Computed values

Calculations on Nb substituting for W in W2ReO9 (Cmmm) (1 in 4) with r²SCAN yield a mean density of states in a window of roughly ±0.4 eV centred on EF of 0.095 states/eV per atom.

Calculations on the point defect Ga_{Zn} (next to 4 Ta and 8 Zn) in TaZn3 (P4/mmm, no. 123) (1 out of 24) with BEEF-vdW yield a mean density of states in a window of roughly ±0.4 eV centred on EF of 0.297 states/eV per atom.